- YPd2Zn4 (space group P42/mnm), neutral Pd vacancy, 28-atom cell: HISS density of electronic states g(E) within roughly 0.4 eV on either side of the Fermi level 0.304 states/eV per atom
- Hf3AlC2 MAX phase (space group P63/mmc), neutral C vacancy, 36-atom cell: PBEsol density of electronic states g(E) within roughly 0.4 eV on either side of the Fermi level 0.322 states/eV per atom
- La2PtN2 (space group Fmmm): r²SCAN density of electronic states g(E) within roughly 0.4 eV on either side of the Fermi level 0.160 states/eV per atom, shear modulus (VRH average) 56.93 GPa, aggregate Young's modulus Y (VRH) 148.7 GPa, Poisson's ratio (Hill) 0.306, longitudinal sound velocity v_l (polycrystalline) 4.673 km s⁻¹, transverse elastic wave velocity in the polycrystal 2.471 km s⁻¹
- quadruple perovskite CaCu3Mn4O12, V_Cu^{×}, 40 atoms/cell: PBEsol (remark: doubtful: the moment doesn't fit the electron count, so bands are partly filled on this k-mesh) density of electronic states g(E) within roughly 0.4 eV on either side of the Fermi level 0.411 states/eV per atom, spin polarization near the Fermi level 31.88 %, total magnetization of the cell 19.71 Bohr magnetons, maximum atom-resolved spin moment 2.239 Bohr magnetons
- TiAl3-type Pd3In (space group I4/mmm), Co_Pd (site 1 of 2), 1 out of 24: r²SCAN density of electronic states g(E) within roughly 0.4 eV on either side of the Fermi level 0.445 states/eV per atom, spin polarization near the Fermi level -10.02 %, total magnetization of the cell 2.142 Bohr magnetons, maximum atom-resolved spin moment 2.107 Bohr magnetons
- CrAl (space group P4/nmm), V_Cr^{×}, 32 atoms/cell: r²SCAN (remark: doubtful: the cells may be in different spin or electronic states, so their differences needn't come from the stated change) density of electronic states g(E) within roughly 0.4 eV on either side of the Fermi level 0.402 states/eV per atom
- HfNb3WC5 (space group R3m), neutral C vacancy (site 4 of 5), 40-atom cell: HISS density of electronic states g(E) within roughly 0.4 eV on either side of the Fermi level 0.246 states/eV per atom
- LaCoAs2 (space group C2/m), Fe substituting for Co, 1 in 8: r²SCAN (remark: doubtful: the cells may differ in a second way, such as a distortion that only some of them made, so their differences needn't come from the stated change) density of electronic states g(E) within roughly 0.4 eV on either side of the Fermi level 0.582 states/eV per atom, spin polarization near the Fermi level -2.89 %, total magnetization of the cell 9.959 Bohr magnetons
- SrZnF5 (space group C2/c): PBEsol (remark: doubtful: the average over energy may be far from the value at the Fermi level itself, and can even change the other way) density of electronic states g(E) within roughly 0.4 eV on either side of the Fermi level 0.767 states/eV per atom
- V2MoSi (space group P42/mmc), Hf_V, 1 out of 16: SOGGA (remark: doubtful: the average over energy may be far from the value at the Fermi level itself, and can even change the other way) density of electronic states g(E) within roughly 0.4 eV on either side of the Fermi level 0.843 states/eV per atom
- Ba3NbCr2O9 (space group P-3m1), Nb_Cr^{×}, 30 atoms/cell: PBEsol density of electronic states g(E) within roughly 0.4 eV on either side of the Fermi level 0.117 states/eV per atom, spin polarization near the Fermi level -19.50 %, total magnetization of the cell 2.999 Bohr magnetons, maximum atom-resolved spin moment 2.261 Bohr magnetons
- Mn2Hg5 (space group P4/mbm): HSEsol density of electronic states g(E) within roughly 0.4 eV on either side of the Fermi level 0.329 states/eV per atom, spin polarization near the Fermi level -17.07 %, maximum atom-resolved spin moment 4.480 Bohr magnetons [expt.: ordered moment 4.5 μB (tetragonal, for Mn, 4.2 K)]
- ordered AlP0.8Sb0.2 (space group C2/m): AM05 density of electronic states g(E) within roughly 0.4 eV on either side of the Fermi level 0.257 states/eV per atom
- ordered Zr2Al0.5In0.5 (space group Amm2): HSE06 density of electronic states g(E) within roughly 0.4 eV on either side of the Fermi level 0.707 states/eV per atom, mixing enthalpy with respect to P63/mmc Zr2In and P63/mmc Zr2Al 9.334 meV atom⁻¹
- Fe6AlSi5 (space group Immm): MS-PBEl density of electronic states g(E) within roughly 0.4 eV on either side of the Fermi level 0.193 states/eV per atom
- MgLaCoAl2 (space group P4/mmm), V_Al^{×}, 30 atoms/cell: revTPSS density of electronic states g(E) within roughly 0.4 eV on either side of the Fermi level 0.532 states/eV per atom
- Y9In3O2 (space group P-3m1): LDA density of electronic states g(E) within roughly 0.4 eV on either side of the Fermi level 0.789 states/eV per atom
- Hf2Ti4In3 (space group C2/m), In_Ti^{×} (next to 2 Hf, 4 In and 6 Ti), 27 atoms/cell: r²SCAN density of electronic states g(E) within roughly 0.4 eV on either side of the Fermi level 0.779 states/eV per atom
- Sc2Pd2Sn (space group R-3m): r2SCAN+D3(BJ)-ATM density of electronic states g(E) within roughly 0.4 eV on either side of the Fermi level 0.299 states/eV per atom
- Ta4Nb2C3 (space group P3m1), P_C (site 1 of 3), 1 out of 12: MS-B86bl density of electronic states g(E) within roughly 0.4 eV on either side of the Fermi level 0.355 states/eV per atom
- AlB2-type HfB2 (space group P6/mmm), Cr_Hf, 25% Cr-doped: HSE06 density of electronic states g(E) within roughly 0.4 eV on either side of the Fermi level 0.181 states/eV per atom
- Rh4SiP (space group R-3m), Se_P, 1 out of 4: r2SCAN+D3(BJ)-ATM density of electronic states g(E) within roughly 0.4 eV on either side of the Fermi level 0.458 states/eV per atom
- RuPd5GeSi2 (space group Amm2), neutral Pd vacancy (site 1 of 3), 36-atom cell: HSE06 density of electronic states g(E) within roughly 0.4 eV on either side of the Fermi level 0.336 states/eV per atom
- Ag6SnSb (space group P4/mmm), V_Sn^{×}, 32 atoms/cell: r²SCAN density of electronic states g(E) within roughly 0.4 eV on either side of the Fermi level 0.285 states/eV per atom
- Hf2CoAl3 (space group P63/mmc), B_i^{×}, 36 atoms/cell: PBEsol density of electronic states g(E) within roughly 0.4 eV on either side of the Fermi level 0.802 states/eV per atom, total magnetization of the cell 0.000 Bohr magnetons, maximum atom-resolved spin moment 0.000 Bohr magnetons
- Mg6ZnAl (space group P-6m2), Al_Zn^{×}, 48 atoms/cell: LDA density of electronic states g(E) within roughly 0.4 eV on either side of the Fermi level 0.387 states/eV per atom
- MoNiB2 (space group Pnma): r²SCAN density of electronic states g(E) within roughly 0.4 eV on either side of the Fermi level 0.269 states/eV per atom
- TaMoWReSe8 (space group Pmm2): PBEsol+SOC density of electronic states g(E) within roughly 0.4 eV on either side of the Fermi level 0.414 states/eV per atom
- FeRhCo2N (space group P2/m), O_N, 1 out of 6: PBEsol density of electronic states g(E) within roughly 0.4 eV on either side of the Fermi level 1.045 states/eV per atom, spin polarization near the Fermi level -33.96 %, total magnetization of the cell 39.05 Bohr magnetons, maximum atom-resolved spin moment 2.477 Bohr magnetons
- Pt5SSe9 (space group P3m1), neutral Se vacancy (site 7 of 9), 45-atom cell: rVV10 density of electronic states g(E) within roughly 0.4 eV on either side of the Fermi level 0.309 states/eV per atom
- SnSb3Te6, Se_Te (site 3 of 6) in a sheet, 1 out of 12: r²SCAN density of electronic states g(E) within roughly 0.4 eV on either side of the Fermi level 0.344 states/eV per atom
- Sr2Au3Al6 (space group P-62m): vdW-DF2 density of electronic states g(E) within roughly 0.4 eV on either side of the Fermi level 0.432 states/eV per atom